Computed values

formula	case	method	remark	result
aqueous cleavage of the Si-O bond of Si(CH2SiH3)(OH)2-OSiH3 (a cluster model of a low-k film or a silane's monolayer) by OH⁻	extra explicit waters: 3, etchant: 1 M, mechanism: associative	ωB97M-V/SMD//B3LYP-D4	this method missed its lab check	complexation free energy at 25 °C (reactant complex minus separated reactants) -17.7 kJ/mol; ΔG‡(TS1) vs. separated reactants (Si–O formation, 25 °C) 46.1 kJ/mol; Gibbs free energy of the intermediate (adduct) relative to the separated reactants at 25 °C 22.1 kJ/mol; Gibbs energy of the Si–O cleavage transition state (TS2) at 25 °C measured from the reactants at infinite separation 34.8 kJ/mol; ΔG_PC relative to isolated reactants (T = 25 °C) -10.0 kJ/mol
(110) MgF2	reaction Mg(HCOO)* + F* → Mg vacancy + MgF(HCOO)(g) at a top Mg atom (originally bonded to 5 F), cell area 1.58 nm²	rev-vdW-DF2//r2SCAN+rVV10	not checked against measurements	desorption energy (E_des) of the etch product 5.34 eV